{"compound": "NbPdTe4", "space_group": "P4/mcc", "system": "neutral Nb vacancy", "method": "r2SCAN+rVV10", "vacancy-induced change in total magnetic moment [Bohr magnetons]": 0.00}
{"compound": "Pt7IrO15F", "space_group": "P3_2, no. 145", "method": "B3LYP", "total magnetic moment per atom [μ_B/atom]": 0.00}
{"compound": "Zr2ZnGa5", "space_group": "I4/mmm, no. 139", "method": "r²SCAN", "bulk modulus B [GPa]": 109}
{"compound": "FePt2", "space_group": "I4/mmm", "method": "r²SCAN", "G [GPa]": 85, "E-modulus [GPa]": 228}
{"compound": "Zr3TlC2S2", "space_group": "R-3m, no. 166", "method": "r²SCAN", "mean atomic volume [Å³ per atom]": 17.5}
{"compound": "In2(CN2)3", "space_group": "C2/m", "method": "r2SCAN+rVV10", "G [GPa]": 24, "E-modulus [GPa]": 64}
{"compound": "Ba4P2S", "space_group": "I-42d, no. 122", "method": "r²SCAN", "total magnetic moment per atom [μ_B/atom]": 0.00}
{"compound": "W24Mo3TcGeAs", "space_group": "P4mm, no. 99", "method": "r²SCAN", "energy relative to competing phases [meV per atom]": 37, "density of states at the Fermi energy [per eV per atom]": 0.41}
{"compound": "yttrium tungstate", "space_group": "R-3c, no. 167", "method": "r²SCAN", "bulk modulus B [GPa]": 49}
{"compound": "Li4Zn2GaSbS8", "space_group": "P1, no. 1", "method": "r2SCAN+rVV10", "ρ_calc [g/cc]": 3.06, "energy relative to competing phases [meV per atom]": 34, "cohesion energy [eV per atom]": 3.51}
{"compound": "KNb2O4", "space_group": "Pmma, no. 51", "system": "non-spin-polarized", "method": "r²SCAN", "ρ_calc [g/cc]": 4.75, "cohesion energy [eV per atom]": 6.14, "density of states at the Fermi energy [per eV per atom]": 0.40}
{"compound": "Cr2VBO6", "space_group": "P-1, no. 2", "method": "r²SCAN", "mean atomic volume [Å³ per atom]": 9.3}
{"compound": "LiCa2Ge3", "space_group": "Fmmm, no. 69", "system": "(111)-oriented surface", "method": "r²SCAN", "remark": "on (111), with the saddle 0.23 eV below the gas", "energy barrier for dissociating gaseous NH3 on the surface (r²SCAN) [eV]": 0.00}
{"compound": "Ir6In2SnB3", "space_group": "P-62m, no. 189", "system": "non-spin-polarized", "method": "r²SCAN", "ρ_calc [g/cc]": 14.15, "cohesion energy [eV per atom]": 6.03, "density of states at the Fermi energy [per eV per atom]": 0.265}
{"compound": "yttrium oxytungstate", "space_group": "P2_12_12_1, no. 19", "method": "HSE06", "total magnetic moment per atom [μ_B/atom]": 0.00}
{"compound": "Cs20Na2Cu8TiNb8MoTe40", "space_group": "C2, no. 5", "method": "HSE06", "computed electronic band gap [eV]": 1.19}